compound, space group, system, functional, remark, result
MoWAl10, P312, 1 + 1 superlattice, PBEsol+DMFT, -, largest lasting moment of a d shell in the paramagnet 0.070 μB; largest instantaneous moment of a d shell 1.726 μB; mass enhancement of the quasiparticles 1.031
Al₂Fe₄TiHf, P4/nmm, 2 + 2 superlattice, PBEsol+DMFT, -, largest lasting moment of a d shell in the paramagnet 0.474 μB; largest instantaneous moment of a d shell 1.742 μB; mass enhancement of the quasiparticles 1.536
cubic perovskite BaNbO3, Pm-3m, -, PBEsol+DMFT, -, largest lasting moment of a d shell in the paramagnet 0.199 μB; largest instantaneous moment of a d shell 1.488 μB; mass enhancement of the quasiparticles 1.240
Ga₂Co₂Sc, I4/mmm, -, PBEsol+DMFT, -, largest lasting moment of a d shell in the paramagnet 0.138 μB; largest instantaneous moment of a d shell 1.425 μB; mass enhancement of the quasiparticles 1.300
Ti2SiGe, P21/c, 2 + 2 superlattice, PBEsol+DMFT, -, largest lasting moment of a d shell in the paramagnet 0.065 μB; largest instantaneous moment of a d shell 1.643 μB; mass enhancement of the quasiparticles 1.149
FeCo2Pt2Pd3, P4/nmm, 2 + 2 superlattice, PBEsol+DMFT, -, largest lasting moment of a d shell in the paramagnet 2.774 μB; largest instantaneous moment of a d shell 2.940 μB
WTiSi₂O₈, Imm2, 1 + 1 superlattice, PBEsol+DMFT, -, largest lasting moment of a d shell in the paramagnet 0.925 μB; largest instantaneous moment of a d shell 1.445 μB
NiVGe, P6̄m2, -, PBEsol+DMFT, -, largest lasting moment of a d shell in the paramagnet 0.700 μB; largest instantaneous moment of a d shell 2.036 μB; mass enhancement of the quasiparticles 1.640
CrNbB₃, Amm2, 1 + 1 superlattice, PBEsol+DMFT, -, largest lasting moment of a d shell in the paramagnet 0.879 μB; largest instantaneous moment of a d shell 2.093 μB; mass enhancement of the quasiparticles 1.694
PtMnSe₂S₂, Cm, 1 + 1 superlattice, PBEsol+DMFT, -, largest lasting moment of a d shell in the paramagnet 3.356 μB; largest instantaneous moment of a d shell 3.569 μB
Pd₂Nb, Immm, -, PBEsol+DMFT, -, largest lasting moment of a d shell in the paramagnet 0.110 μB; largest instantaneous moment of a d shell 1.764 μB; mass enhancement of the quasiparticles 1.116
Nb2Mo5W5, P2/m, 1 + 1 superlattice, PBEsol+DMFT, -, largest lasting moment of a d shell in the paramagnet 0.090 μB; largest instantaneous moment of a d shell 1.725 μB; mass enhancement of the quasiparticles 1.056
AlCoRuTa, F4̄3m, -, PBEsol+DMFT, -, largest lasting moment of a d shell in the paramagnet 0.537 μB; largest instantaneous moment of a d shell 1.472 μB; mass enhancement of the quasiparticles 1.713
Pt₄RhCo, Cmme, 2 + 2 superlattice, PBEsol+DMFT, -, largest lasting moment of a d shell in the paramagnet 1.629 μB; largest instantaneous moment of a d shell 1.951 μB
Ni₂TeSe₃S₃, P3̄1m, 2 + 2 superlattice, PBEsol+DMFT, -, largest lasting moment of a d shell in the paramagnet 0.226 μB; largest instantaneous moment of a d shell 1.093 μB; mass enhancement of the quasiparticles 1.272
B2 CoAl, Pm-3m, -, PBEsol+DMFT, -, largest lasting moment of a d shell in the paramagnet 0.133 μB; largest instantaneous moment of a d shell 1.314 μB; mass enhancement of the quasiparticles 1.385
MnCo2Ge, Fm-3m, -, PBEsol+DMFT, -, largest lasting moment of a d shell in the paramagnet 3.367 μB; largest instantaneous moment of a d shell 3.553 μB
Ta₂ZrHfCr₂C₆, Pmn2₁, 2 + 2 superlattice, PBEsol+DMFT, not the ground state, largest lasting moment of a d shell in the paramagnet 1.699 μB; largest instantaneous moment of a d shell 2.432 μB
V₄TaZr, F4̄3m, 1 + 1 superlattice, PBEsol+DMFT, -, largest lasting moment of a d shell in the paramagnet 0.283 μB; largest instantaneous moment of a d shell 1.894 μB; mass enhancement of the quasiparticles 1.198
PdTiSi, Pnma, -, PBEsol+DMFT, -, largest lasting moment of a d shell in the paramagnet 0.086 μB; largest instantaneous moment of a d shell 1.630 μB; mass enhancement of the quasiparticles 1.158
MnCo2Al, Fm-3m, -, PBEsol+DMFT, -, largest lasting moment of a d shell in the paramagnet 3.189 μB; largest instantaneous moment of a d shell 3.422 μB
IrFe₃Hf₄, P4/mmm, -, PBEsol+DMFT, -, largest lasting moment of a d shell in the paramagnet 0.408 μB; largest instantaneous moment of a d shell 1.687 μB; mass enhancement of the quasiparticles 1.490
GaAlNi₂Fe₄, P4̄m2, 1 + 1 superlattice, PBEsol+DMFT, -, largest lasting moment of a d shell in the paramagnet 2.364 μB; largest instantaneous moment of a d shell 2.635 μB
FeYC₂, Cc, -, PBEsol+DMFT, -, largest lasting moment of a d shell in the paramagnet 0.496 μB; largest instantaneous moment of a d shell 1.790 μB; mass enhancement of the quasiparticles 1.599
Co4Pd, Immm, -, PBEsol+DMFT, -, largest lasting moment of a d shell in the paramagnet 1.096 μB; largest instantaneous moment of a d shell 1.714 μB; mass enhancement of the quasiparticles 2.671
Ni₂VHfGe₂, Pmm2, 1 + 1 superlattice, PBEsol+DMFT, -, largest lasting moment of a d shell in the paramagnet 0.988 μB; largest instantaneous moment of a d shell 2.209 μB; mass enhancement of the quasiparticles 1.637
RuCoFeGe, R3̄m, 2 + 2 superlattice, PBEsol+DMFT, -, largest lasting moment of a d shell in the paramagnet 2.704 μB; largest instantaneous moment of a d shell 2.884 μB
Al₂Co₃Fe, P4/mmm, -, PBEsol+DMFT, -, largest lasting moment of a d shell in the paramagnet 2.513 μB; largest instantaneous moment of a d shell 2.742 μB
GaNiAu₂, I4/mmm, -, PBEsol+DMFT, -, largest lasting moment of a d shell in the paramagnet 0.150 μB; largest instantaneous moment of a d shell 0.970 μB; mass enhancement of the quasiparticles 1.480
gamma-molybdenum monocarbide, -, -, PBEsol+DMFT, -, largest lasting moment of a d shell in the paramagnet 0.051 μB; largest instantaneous moment of a d shell 1.704 μB; mass enhancement of the quasiparticles 1.061
PdNb₂, I4/mcm, -, PBEsol+DMFT, -, largest lasting moment of a d shell in the paramagnet 0.170 μB; largest instantaneous moment of a d shell 1.775 μB; mass enhancement of the quasiparticles 1.143
GaCr₄, I4/m, -, PBEsol+DMFT, -, largest lasting moment of a d shell in the paramagnet 0.177 μB; largest instantaneous moment of a d shell 1.948 μB; mass enhancement of the quasiparticles 1.287